1. tetragonal yttrium palladium platinum boride (Y2Pd4Pt2B) (P4/mmm, #123): r2SCAN meta-GGA shear modulus 37.6 GPa, Young's modulus 104 GPa, Poisson ratio 0.39, density 11.3 g/cm³, hydrostatic bulk modulus 155 GPa, universal anisotropy index 1.1